r2SCAN+rVV10 gives the (0 0 1) surface of monoclinic PbAs$_{2}$Te$_{4}$ (C2/m) an ionisation energy of 4.75 eV.